antiperovskite Li3OI; an optimally tuned hybrid (PBE-based, with a spin-orbit correction); computed excess of the least direct gap over the band gap, by the optimally tuned hybrid: 0.00 eV
Li2CdCl4 (lithium cadmium chloride) in Cmmm, No. 65; an optimally tuned hybrid (PBE-based, with a spin-orbit correction); computed excess of the least direct gap over the band gap, by the optimally tuned hybrid: 0.04 eV
Y2CF2 in P-3m1, No. 164; an optimally tuned hybrid (PBE-based, with a spin-orbit correction); computed excess of the least direct gap over the band gap, by the optimally tuned hybrid: 0.17 eV
Cs3Mg(PH2)2(PO4) in P-1, No. 2; an optimally tuned hybrid (PBE-based, with a spin-orbit correction); computed excess of the least direct gap over the band gap, by the optimally tuned hybrid: 0.00 eV
Y2MgTe4 (yttrium magnesium telluride) in Fd-3m, No. 227; an optimally tuned hybrid (PBE-based, with a spin-orbit correction); computed excess of the least direct gap over the band gap, by the optimally tuned hybrid: 0.00 eV
rock salt AgBr; an optimally tuned hybrid (PBE-based, with a spin-orbit correction); computed excess of the least direct gap over the band gap, by the optimally tuned hybrid: 1.60 eV
NaBa3TaO6 in R-3c; an optimally tuned hybrid (PBE-based, with a spin-orbit correction); computed excess of the least direct gap over the band gap, by the optimally tuned hybrid: 0.00 eV
NbS2I2 in P-1; an optimally tuned hybrid (PBE-based, with a spin-orbit correction); computed excess of the least direct gap over the band gap, by the optimally tuned hybrid: 0.06 eV